Computed values

| formula | system | theory | remark | equilibrium defect charge state across the full band gap of Si0.75Ge0.25 [e] |
|---|---|---|---|---|
| Al on Si's site near the interface of SiO2 on Si0.75Ge0.25(001) strained to Si | at a depth of 1.3 Å in amorphous SiO2 from interface 1, 4-fold coordinated by O | DFT-HSE06 | one site in one model; shallow levels aren't counted | -1 |